Task: estimate the LAK on r2SCAN geometries result for an O atom (bonded to 2 In and 1 Ga; 3.85 Å from the defect) at interstitial H (charge -1; as H on metal; nearest metals Zn at 1.7 Å, In at 1.8 Å, Ga at 3.0 Å, Zn at 3.0 Å and Ga at 3.5 Å) in amorphous phase of InGaZnO4 (270 K/ps quench) (remark: such values missed their lab check; a learned potential made the glass; usually not the lowest form at this charge).
Answer: C_Q(¹⁷O) 5.09 MHz